Computed values

Formula, Symmetry, Case, Theory, Result
Al₄Ni₂ScY, "Amm2, no. 38", -, r2SCAN-L, density of electronic states g(E) within roughly 0.2 eV on either side of the Fermi level 0.459 states/eV per atom
Sn₂Au, "R-3m, no. 166", -, rVV10, density of electronic states g(E) within roughly 0.2 eV on either side of the Fermi level 0.508 states/eV per atom; average band velocity magnitude at EF 9.383 10⁵ m/s
InGa2Zn, R-3m, on the lattice of InGa2Al, r2SCAN, density of electronic states g(E) within roughly 0.2 eV on either side of the Fermi level 0.379 states/eV per atom; average band velocity magnitude at EF 13.51 10⁵ m/s; orientationally averaged unscreened plasma frequency 10.87 eV; intraband plasma frequency ωp (E ∥ ab) 10.89 eV; Drude ħω_p (c-axis component) 10.83 eV; orientationally averaged ρλ figure of merit 6.556 10⁻¹⁶ Ω m²
TiGeSi, "C2/m, no. 12", keeping the MoGeSi lattice, LDA, density of electronic states g(E) within roughly 0.2 eV on either side of the Fermi level 0.867 states/eV per atom
CrTa₅, "C2/m, no. 12", +2% uniaxial deformation along [001], HSE06, density of electronic states g(E) within roughly 0.2 eV on either side of the Fermi level 0.826 states/eV per atom; strain energy 3.678 meV atom⁻¹; longitudinal stress in uniaxial tension (+) or compression (−) 3.369 GPa
Zr₂Ta₄C₃, "P3m1, no. 156", -, PBEsol, density of electronic states g(E) within roughly 0.2 eV on either side of the Fermi level 0.720 states/eV per atom
WHf₂N₃, "Immm, no. 71", keeping the Hf₂CrN₃ lattice, r2SCAN, density of electronic states g(E) within roughly 0.2 eV on either side of the Fermi level 0.307 states/eV per atom
Al₃FeZrY, "R3m, no. 160", -, PBEsol, density of electronic states g(E) within roughly 0.2 eV on either side of the Fermi level 1.000 states/eV per atom; spin polarisation of the electronic states near the Fermi level -11.16 %; Hill-averaged shear modulus GH 64.39 GPa; isotropic Young's modulus in the Voigt–Reuss–Hill (VRH) scheme 159.6 GPa; C11 186.7 GPa; C12 59.09 GPa